Simulation summary

formula & space group & system & theory & calculated widest gap near the Fermi level [eV] & calculated gap between filled and empty levels [eV] \\
\hline
CdHgSeTe & P-4m2 & - & r2SCAN0 & 1.337 & 1.337 \\
SrPb2Te3 & C2/m & Sn substituting for Pb, 1 in 10 & DD-r2SCANH & 1.822 & 1.822 \\